First-principles data

transition-state theory on HSE06-D3(BJ)//r2SCAN+rVV10 gives the reaction O-GeH3* + H2O → O-GeH2(OH)* + H2 (co-reactant's ligand exchange; following O-H* + Ge2H6 → O-GeH3* + GeH4; the grafted Ge is bonded to one O of the surface; GeH3 = germyl) on α-cristobalite SiO2(101) surface with 4.9 single silanol groups/nm² (computational cell spanning 1.63 nm^2) (remark: r2SCAN+rVV10 missed its lab check on barriers) a base-10 logarithm of the forward reaction rate (s⁻¹ per vacant site) for the gaseous reactant at 1 Torr and 100 °C of -15.2, a base-10 logarithm of the forward reaction rate (s⁻¹ per vacant site) for the gaseous reactant at 1 Torr and 200 °C of -12.1, a base-10 logarithm of the forward reaction rate (s⁻¹ per vacant site) for the gaseous reactant at 1 Torr and 300 °C of -10.0, a base-10 logarithm of the forward reaction rate (s⁻¹ per vacant site) for the gaseous reactant at 1 Torr and 400 °C of -8.6, a log10 k for the surface reaction of the adsorbed reactant (k in s⁻¹, 100 °C) of -13.1 and a log10 k for the surface reaction of the adsorbed reactant (k in s⁻¹, 200 °C) of -8.2.